| formula | system | functional | remark | ΔE‡ (from the adsorbed state) [eV] | ΔE_TS with reactants at infinite separation as reference [eV] | activation energy for the back reaction [eV] | overall energy barrier (largest rise from any state to a later one) [eV] |
|---|---|---|---|---|---|---|---|
| clean GaAs(001)-c(4×4)β | reaction In(CH3)3(g) → In(CH3)2* + CH3* (dissociative adsorption) at the two atoms of one dimer (bare As and bare As), the dimer is the middle one of its block, 1.28 nm² cell | r²SCAN+rVV10 | this method missed its lab check on barriers | 1.09 | 0.48 | 1.92 | 1.09 |